We ran r2SCAN on HfZnGeSi in P4/nmm and found that its net magnetic moment μ is 0.00 Bohr magnetons per atom. When SrCaPt in F-43m is calculated with PBEsol, the net magnetic moment μ is 0.00 Bohr magnetons per atom. When Cd2Y in #191 is calculated with r2SCAN, the net magnetic moment μ is 0.08 Bohr magnetons per atom. When chalcopyrite InCuS2 is calculated with r2SCAN, the net magnetic moment μ is 0.00 Bohr magnetons per atom. When Ga3LiNa2I12 in #19 is calculated with r2SCAN+rVV10, the net magnetic moment μ is 0.00 Bohr magnetons per atom. When chalcopyrite CuBSe2 is calculated with r2SCAN+rVV10, the net magnetic moment μ is 0.00 Bohr magnetons per atom. We ran r2SCAN on CoScBC in #129 and found that its net magnetic moment μ is 0.00 Bohr magnetons per atom. When NiLi2P2 in #71 is calculated with r2SCAN, the net magnetic moment μ is 0.00 Bohr magnetons per atom.